Calculated properties

Crystal; Case; Functional; Remark; Transition-state energy above the adsorbed reactants [eV]; Transition-state energy relative to the separated reactants [eV]; ΔE‡_rev (adsorbed products → TS) [eV]; Overall activation energy (maximum energy increase from any state to any later state, including desorption) [eV]
OH-terminated α-cristobalite SiO₂(101) with 4.9 OH nm⁻² as single silanols; "reaction O-Ta(NMe2)4* + H2 → O-TaH(NMe2)3* + HNMe2 (co-reactant's ligand exchange; following O-H* + Ta(NMe2)5 → O-Ta(NMe2)4* + HNMe2; the grafted Ta is bonded to one O of the surface), 1.63 nm² cell"; rev-vdW-DF2//r2SCAN+rVV10; r2SCAN+rVV10 missed its lab check on barriers; 0.96; 0.90; 1.02; 1.00